optB88-vdW//r2SCAN+rVV10 gives MoOF4 adsorbed on a full inhibitor layer of aniline (bound by aniline → C6H6N* + ½ H2; 2.0 per nm²), less one molecule per cell, on bare W(110) (1.48 nm² cell) (remark: not checked against measurements) an E_ads of the molecule (negative = bound) of -4.22 eV.
optB88-vdW//r2SCAN+rVV10 gives Mo(C6H6)2 adsorbed on hydroxylated (-111) surface of monoclinic ZrO2, with 4.5 bridging OH groups per nm² (cell footprint 1.33 nm²) (remark: not checked against measurements; a structure isn't fully relaxed) an E_ads of the molecule (negative = bound) of -0.94 eV.
HSE06-D3(BJ)//r2SCAN+rVV10 predicts that H2O adsorbed on a full inhibitor layer of acetic acid (bound by AcOH + OH* → C2H3O2* + H2O; 3.4 per nm²) on OH-terminated amorphous SiO2 (4.1 OH nm⁻²) (cell footprint 1.45 nm²) (remark: r2SCAN+rVV10 missed its lab check on layers' densities and losses; one patch of a glass that a learned potential made; the slab has a lower form) has an E_ads of the molecule (negative = bound) of -0.53 eV.
optB88-vdW//r2SCAN+rVV10 predicts that butyltrihydroxysilane adsorbed on OH-terminated amorphous HfO2 (6.7 OH nm⁻²) (cell footprint 1.19 nm²) (remark: not checked against measurements; one patch of a glass that a learned potential made) has an E_ads of the molecule (negative = bound) of -1.92 eV.
optB88-vdW//r2SCAN+rVV10 gives bis(ethylcyclopentadienyl)ruthenium adsorbed on a full inhibitor layer of iodoethane (bound by EtI → C2H4* + I* + ½ H2; 2.5 per nm²), less one molecule per cell, on bare Ru(0001) slab (cell footprint 1.57 nm²) (remark: not checked against measurements) an E_ads of the molecule (negative = bound) of -1.11 eV.
optB88-vdW//r2SCAN+rVV10 gives bis(cyclopentadienyl)dihydridomolybdenum adsorbed on a full inhibitor layer of acetic acid (bound by AcOH → C2H3O2* + ½ H2; 5.6 per nm²), less one molecule per cell, on bare (100) face of TiN (cell footprint 1.78 nm²) (remark: not checked against measurements) an E_ads of the molecule (negative = bound) of -1.31 eV.
optB88-vdW//r2SCAN+rVV10 predicts that Mo(CO)6 adsorbed on a full inhibitor layer of 2,2,6,6-tetramethyl-3,5-heptanedione (enol) (bound by Hthd + OH* → C11H19O2* + H2O; 1.8 per nm²), less one molecule per cell, on OH-terminated amorphous Al2O3 (7.2 OH nm⁻²) (cell footprint 1.11 nm²) (remark: not checked against measurements; one patch of a glass that a learned potential made; the slab has a lower form) has an E_ads of the molecule (negative = bound) of -0.89 eV.
r2SCAN+rVV10 gives tetrakis(dimethylamido)molybdenum adsorbed on β-Si3N4(0001) with surface group densities of 6.0 nm⁻² (OH) and 6.0 nm⁻² (NH) (cell footprint 1.50 nm²) (remark: not checked against measurements; the slab has a lower form) an E_ads of the molecule (negative = bound) of -0.90 eV.
optB88-vdW//r2SCAN+rVV10 predicts that tricarbonyl(trimethylenemethane)ruthenium adsorbed on a full inhibitor layer of pyridine (bound by pyridine → C5H4N* + ½ H2; 4.6 per nm²), less one molecule per cell, on bare Mo(110) slab (cell footprint 1.54 nm²) (remark: not checked against measurements) has an E_ads of the molecule (negative = bound) of -0.64 eV.
HSE06-D3(BJ)//r2SCAN+rVV10 predicts that HfCl4 adsorbed on a full inhibitor layer of (dimethylamino)trimethylsilane (bound by SiMe3(NMe2) + H* → SiC3H9* + C2H7N; 3.9 per nm²) on OH-terminated amorphous Ta2O5 (4.7 OH nm⁻²) (cell footprint 1.27 nm²) (remark: not checked against measurements; one patch of a glass that a learned potential made; the slab has a lower form) has an E_ads of the molecule (negative = bound) of -0.57 eV.
optB88-vdW//r2SCAN+rVV10 gives tetrakis(dimethylamido)titanium adsorbed on a full inhibitor layer of bis(dimethylamino)dimethylsilane (bound by SiMe2(NMe2)2 + H* → SiC4H12N* + C2H7N; 2.0 per nm²), less one molecule per cell, on OH-terminated amorphous TiO2 (4.1 OH nm⁻²) (cell footprint 1.46 nm²) (remark: not checked against measurements; one patch of a glass that a learned potential made) an E_ads of the molecule (negative = bound) of -1.72 eV.
optB88-vdW//r2SCAN+rVV10 predicts that bis(cyclopentadienyl)ruthenium adsorbed on a full inhibitor layer of 3-hexyne (bound by hexyne → C6H9* + ½ H2; 2.7 per nm²), less one molecule per cell, on bare Cu(111) slab (cell footprint 1.48 nm²) (remark: not checked against measurements) has an E_ads of the molecule (negative = bound) of -0.99 eV.
r2SCAN+rVV10 predicts that HfCl4 adsorbed on a full inhibitor layer of butylphosphonic acid (bound by BuPO3H2 + OH* → PC4H10O3* + H2O; 5.6 per nm²), less one molecule per cell, on Cu2O(100) with a bridging OH density of 5.6 nm⁻², as a model of the native oxide on Cu (cell footprint 1.43 nm²) (remark: not checked against measurements; the adsorbed precursor has a lower state, perhaps behind a barrier; the reference layer relaxed to a lower form) has an E_ads of the molecule (negative = bound) of -0.50 eV.
r2SCAN+rVV10 predicts that HfCl4 adsorbed on Si(100)-(2×1), with one OH and one H on each dimer, and every OH on the same side of the row (1.18 nm² cell) (remark: not checked against measurements) has an E_ads of the molecule (negative = bound) of -1.25 eV.